{"formula": "NiCu2SiS4", "sg": "I-42m", "xc": "LDA", "remark": "not the ground state", "density of states within about 0.2 eV of the Fermi energy [states/eV per atom]": 0.771, "near-E_F spin polarization [%]": -5.54, "maximum local spin moment [μ_B]": 0.539}
{"formula": "InAgTe2O8", "sg": "C2/m", "case": "(001) plane strained biaxially by +3%, remaining dimensions unchanged", "xc": "HSE06", "frequency of the lowest Γ-point optical mode (negative values denote imaginary frequencies) [cm-1]": 32.64}
{"formula": "AlIn2N3", "sg": "P-3m1", "case": "-0.8% equibiaxial strain in (0001)", "xc": "CHGNet 0.3.0 (machine-learned potential)", "strain energy per atom [meV/atom]": 1.279, "mean in-plane stress σ_∥ (positive = tensile) [GPa]": -2.082}
{"formula": "Ag5Pt", "sg": "Cmmm", "xc": "r²SCAN+SOC", "density of states within about 0.2 eV of the Fermi energy [states/eV per atom]": 0.257}
{"formula": "TaRuBa2O6", "sg": "Fm-3m", "xc": "r²SCAN", "ρ_calc [g/cm^3]": 8.133, "average distance from each atom to its closest neighbor [Å]": 2.175, "unit-cell parameter a [Å]": 8.108, "mean distance between the ruthenium site and the 6 closest atoms [Å]": 2.061}
{"formula": "Sn3WHf2", "sg": "R-3m", "xc": "LDA", "mean atomic volume [Å3/atom]": 20.1}
{"formula": "In2Pd", "sg": "I4/mcm", "xc": "MS0", "remark": "doubtful", "density of states within about 0.2 eV of the Fermi energy [states/eV per atom]": 0.356}
{"formula": "WB2", "sg": "R-3m", "xc": "r²SCAN+SOC", "heat of formation [eV atom⁻¹]": -0.32}